ωB97X-D3(BJ) run on gas-phase ligand exchange Ti(N(CH3)2)4 + AlCl3 → Ti(N(CH3)2)3Cl + Al(N(CH3)2)Cl2 finished: reacting Ti-N bond length in reactant 1 = 1.90 Å, Ti–N Mayer bond order in the first reactant (reacting bond) = 0.96, Hirshfeld atomic charge on titanium in reactant 1 = 0.51 e, length of the reacting Al–Cl bond in the second reactant = 2.07 Å, MBO of the reacting Al–Cl bond in reactant 2 = 1.27, net atomic charge of Al in the second reactant from Hirshfeld analysis = 0.54 e